r2SCAN+rVV10 predicts that monoclinic As2Se3(010) on a pyrochlore La2Zr2O7(110) substrate has a work of separation of 0.32 J/m², a shortest distance across of 2.62 Å and an interface dipole of 0.36 eV.
r2SCAN+rVV10 gives cubic GaSb(100) on a h-YInO3(10-10) substrate a work of separation of 1.21 J/m², a shortest distance across of 1.89 Å and an interface dipole of 1.31 eV.
r2SCAN+rVV10 predicts that tetragonal InGaAs2(100) [zincblende (110)] on a tetragonal CuGaTe2(110) substrate has a work of separation of 1.23 J/m², a shortest distance across of 2.34 Å and an interface dipole of 0.11 eV.
r2SCAN+rVV10 gives tetragonal CoPt(001) on a fcc Pt(100) substrate a work of separation of 5.81 J/m², a shortest distance across of 2.61 Å and a contact potential of -1.46 eV.
r2SCAN+rVV10 predicts that cubic CrN(100) on a monoclinic Al2O3(100) substrate has a work of separation of 2.55 J/m², a shortest distance across of 2.00 Å and an interface dipole of 0.38 eV.
r2SCAN+rVV10 predicts that Fm-3m ThSe(100) on Pnma NdScO3(101) (remark: this method failed a lab check: work of separation) has a work of separation of 1.46 J/m².
r2SCAN+rVV10 predicts that rhombohedral RbPrSe2(10-14) on a cubic CdSe(110) substrate has a work of separation of 0.56 J/m², a shortest distance across of 2.72 Å and an interface dipole of -1.31 eV.
r2SCAN+rVV10 predicts that β-Mo2N(001) on a tetragonal Zr2Ni(101) substrate has a work of separation of 3.50 J/m², a shortest distance across of 2.18 Å and a contact potential of 0.28 eV.
r2SCAN+rVV10 gives orthorhombic ScGe2(010) on a tetragonal Cu2ZnGeSe4(001) substrate (remark: this method failed a lab check: work of separation) a work of separation of 1.44 J/m².
r2SCAN+rVV10 gives Im-3m Nb(110) on R3c ZnSnO3(11-20) (remark: this method failed a lab check: work of separation) a work of separation of 4.20 J/m².
r2SCAN+rVV10 predicts that a Ta(110)/rock salt-structured KCl(001) stack (remark: this method failed a lab check: a work of adhesion's change between two substrates) has a work of separation of 0.37 J/m², a work of adhesion (at most twice the metal's surface energy) of 0.37 J/m² and a contact angle of 151 degrees.
r2SCAN+rVV10 gives tetragonal TiAl(110) on an orthorhombic Sr3Sn2O7(100) substrate (remark: this method failed a lab check: work of separation) a work of separation of 1.64 J/m².
r2SCAN+rVV10 predicts that F-43m SiC(110) on P-4m2 Si3Ge(112) [diamond structure (110)] has a work of separation of 3.16 J/m², a shortest distance across of 1.88 Å and an interface dipole of -0.05 eV.
r2SCAN+rVV10 gives Fm-3m Ir(100) on Pnma NiSi(001) a work of separation of 5.13 J/m², a shortest distance across of 2.30 Å and a contact potential of 1.11 eV.
r2SCAN+rVV10 predicts that tetragonal BaZrN2(001) on a cubic IrP3(100) substrate has a work of separation of 1.00 J/m², a shortest distance across of 3.26 Å and an interface dipole of -3.58 eV.
r2SCAN+rVV10 gives trigonal CaSb2O6(11-20) on a tetragonal SnO2(100) substrate a work of separation of 1.56 J/m², a shortest distance across of 1.95 Å and an interface dipole of -0.21 eV.